| compound | symmetry | system | theory | remark | result |
|---|---|---|---|---|---|
| amorphous In-Ga-O with In:Ga = 1:2 | - | In atom (with a share of the trapped electrons; neighbours O at 2.11, 2.32, 2.35, 2.39 and 2.44 Å; nearest metal In at 2.86 Å; 2.84 Å from the defect) at interstitial H (charge -1; as a hydroxyl; nearest metals Ga at 2.5 Å, Ga at 2.5 Å, Ga at 2.5 Å, Ga at 2.6 Å and In at 2.8 Å) | HSE06 on r2SCAN geometries | such values missed their lab check, which had only other elements; a learned potential made the glass; metals trap two of the electrons, and in HSE06 such forms are almost never as stable as charge +1; includes a lasting rearrangement of the glass | ¹¹⁵In nuclear quadrupole coupling constant (C_Q) -361 MHz; asymmetry parameter of the nuclear quadrupole interaction 0.38 |
| the reaction Ru(Me-amd)2(CO)2* + H* → Ru(Me-amd)(CO)2* + HMe-amd* on Ru(0001) precovered with 10.1 H per nm² | - | 1.59 nm² cell, HMe-amd: N,N'-dimethylacetamidine, Me-amd: N,N'-dimethylacetamidinate | harmonic transition-state theory on r2SCAN+rVV10//rev-vdW-DF2 | the same calculation in rev-vdW-DF2 missed its lab check on clean surfaces' barriers; the search may have missed a lower arrangement of the layer; the barrier may be too low, as DFT didn't follow the whole path; may be too fast, as any rise to the separated fragments isn't counted | log10 of the forward reaction rate per site in s⁻¹ at unit coverages and 200 °C -0.9; log10 of the forward reaction rate per site in s⁻¹ at unit coverages and 300 °C 2.0; log10 of the forward reaction rate per site in s⁻¹ at unit coverages and 400 °C 4.0 |
| low-cristobalite SiO2(101) (single-silanol coverage: 4.9 nm⁻²) | - | band of the Si-O stretch of OH bonded to Si (mixed with the bend of OH bonded to Si; motion of the slab's own bonds; one mode per cell) at the reacting site before the step O-Hf(OMe)3* + H2S → O-Hf(OMe)2(SH)* + MeOH (earlier: Hf(OMe)4 monomer binds at O-H and loses OMe as MeOH), lateral cell size 1.6 nm² | DFT-PBEsol | such values missed their lab check in r2SCAN+rVV10 | harmonic vibrational wavenumber ν̃ 989 cm⁻¹ |
| interfacial Ge dangling bond (Si₂Ge back-bonds) at SiO2 on unstrained Si0.5Ge0.5(001) | - | 1.4 Å into the Si0.5Ge0.5 from interface 1, total charge 0, reaction: Ge-Cl + H2O → Ge-OH + HCl | DFT-HSE06 | one path at one site in one model; not checked against measurements | initial-state energy E_IS referenced to the isolated neutral passivated dangling bond and H2O(g) 0.31 eV; final-state energy minus the summed energies of the separate neutral passivated site and gas-phase H2O molecule 1.07 eV |
| chlorine substituted for silicon at the coincidence interface between silicon-terminated NiSi2(111) and tantalum-terminated WC-structured TaN(0001) | - | solute on an Si site 2.7 Å from the interface, one per 0.88 nm², 7:12 cell match, 10.9° rotation, TaN strain -1% and -1% | DFT-r2SCAN | not checked against measurements; an idealized interface, with no sites tried inside the TaN; the solute relaxes over 1 Å off that site | segregation energy E_seg (zero: solute substituting in bulk NiSi2, negative: bound) -0.93 eV |
| TiN/o-Hf0.5Zr0.5O2/TiN stack in short circuit ((001)-oriented Pca2_1 film, N-terminated (111) electrodes) | - | 8 cation planes thick, ordered alloy, rock-salt TiN strained to fit the film, abrupt single-domain model, polarization counted from cubic fluorite, with 1 O added for each outermost cation at its top interface, polarized toward the top interface | PBEsol on r2SCAN+rVV10 geometries | not checked against measurements; an electrode reconstructed; an electrode reconstructed in the reference capacitor; includes any change in the interface's reconstruction | uncorrected change in energy on oxygen uptake by the stoichiometric interface, with O2 at 0 K as reference -2.41 eV per O added |
| SiH2CH3 adsorbed on Ni/Si-terminated NiSi(111) precovered with 1.3 iPr-amd per nm² | - | 1.54 nm² cell, iPr-amd: N,N'-diisopropylacetamidinate | RPBE//rev-vdW-DF2 | the same calculation in rev-vdW-DF2 missed its lab check on clean surfaces; the clean surface's cell may differ in width | change in adsorbate binding energy from the clean surface (positive = weakened, negative = strengthened) 0.57 eV |
| Ge dangling bond with mixed back-bonding (two O, one Ge) near GeO2-covered Ge(001), model 2 | - | 1.1 Å into the amorphous GeO2 from interface 1, total charge 0, reaction: Ge• + NH3 → Ge-NH2 + H | HISS | one path at one site in one model; the bonds that change differ from those named; the released atom ends up bonded, not free; a carrier stays in the bands, so the reacting atoms have another charge; not checked against measurements | E_a (forward) 1.63 eV; energy of the transition state relative to the final state 1.13 eV; ΔE = E_final − E_initial 0.51 eV |
| three-step thermal ALD of Mo on the Mo(110) surface with sequential MoO2F2, HI and H2 exposures | - | doses: 10 Pa for 2 s then 100 Pa for 10 s then 100 Pa for 10 s, with 5 s purges | a mean-field microkinetic model on optB88-vdW//rev-vdW-DF2 (worse than guessing on published processes) | this model missed its lab check; saturation is unsure, as dense layers rebuild the surface; no growth of Mo, with solid MoO2 favoured; that may be false, as this functional puts deposition too far uphill | net growth per cycle (GPC) of Mo at 200 °C 0.00 atoms/nm² |
| pristine Cu(111) | - | band of the bend of CH bonded to two C and Ru (mixed with the skeletal bend at CH bonded to two C and Cu; bend of CH bonded to two C and Cu; the 6th highest in wavenumber of 6 such; 6 modes per cell) at the reacting site after the step RuCp2 → Ru(C5H5)* + C5H5*, lateral cell size 0.9 nm² | rev-vdW-DF2 | not checked against measurements; the product may have lower forms | infrared intensity I_⊥ (per cell, field perpendicular to the surface plane) 13 km/mol |
| hexagonal titanium silicon carbide | P63/mmc, #194 | Pt_C center | DFT-r2SCAN | not checked against measurements | dissolution energy of Pt with bulk Pt and diamond as reference states 4.47 eV |
| SiF adlayer on the Rh(100) surface | - | simulation cell of 1.16 nm² in the surface plane | RPBE//rev-vdW-DF2 | lies above a mixture of thinner and denser layers in rev-vdW-DF2 | E_f/adsorbate (mean) at 2.6 per nm², gas references HF, SiH4 and H2 -3.30 eV |
| the aqueous oxidation of the Si-H bond of Si(GeH3)F2-H (a cluster model of SiGe) by HO2⁻ | - | 3 further explicit waters, etchant at 1 mol/L, multistep oxidation | ωB97M-V/SMD//B3LYP-D4 | this method missed its lab check; probably too high, as this functional overestimates saddles with a long O-O bond | Δ‡G at 25 °C (greatest increase from the reactants or any preceding local minimum, counting those off the path) 79.2 kJ/mol; log10 of the reaction rate per bond in 1/s from the Eyring equation at 25 °C with 1 M etchant -1.1 |
| an extra W atom in amorphous GeSe | - | charge 0, mean over cells' lowest sites | HSE06 on r2SCAN geometries | not checked against measurements; a learned potential made the glass | solution energy referenced to the isolated W atom -6.53 eV |
| HZO | Pc, #7 | (Ta_Hf + H_i) complex, polar orthorhombic phase, Hf and Zr in alternate (001) planes, charge +1, spin 1/2, about C1 symmetry, nucleus: H with 1 O at 0.98 Å, 1 Zr at 2.42 Å and 1 Hf at 2.44 Å, part of the defect, 2.74 Å from the atom with the most spin | PBEsol on HSE06 geometries | this charge is never the stable one | ¹H isotropic hyperfine coupling constant 3.95 MHz; electron–nuclear dipolar coupling A_dip of ¹H (A∥ = A_iso + 2A_dip) 4.08 MHz; atomic spin population (Voronoi partitioning) 0.022 electrons |
| TiSi2 | Cmcm | Cr migration by the vacancy mechanism, on Ti's site, paired with a vacancy of Ti, axes a < c < b, rich limits set by the pure elements or spontaneous vacancies, ignoring other compounds | RPBE on r2SCAN geometries | the same calculation in r2SCAN missed its lab check; an upper bound; diffusion in real samples may be far faster | E_a for diffusion, equilibrium c_v, Ti-rich 6.70 eV; E_a for diffusion, equilibrium c_v, Si-rich 5.32 eV |